- GaAl2BP4 [Pm, no. 6]: r2SCAN volume 18 Å³/atom
- InGa5As5Sb [P3m1, no. 156]: PBEsol energy of formation -0.2 eV/atom
- SrPtZnSi2 [F222, no. 22]: vdW-DF density of states within about 0.4 eV of the Fermi level 0.361 states/eV per atom
- Li2ZnScInSe4S [Cm, no. 8]: r2SCAN static permittivity 8
- Ca2RhCuGa [Imm2, no. 44], at p = 2 GPa: r2SCAN lowest optical phonon at the zone centre (negative if imaginary) 105.5 cm⁻¹
- CsScSe2 [R-3m, no. 166]: r2SCAN-L energy of formation -1.8 eV/atom
- Ru2Al3 [I4/mmm, no. 139], +2% strain applied along the [100] axis: r2SCAN-L volume 14 Å³/atom
- ordered Ba0.5Sr0.5Zn2 [P6/mmm, no. 191]: PBEsol energy of formation -0.2 eV/atom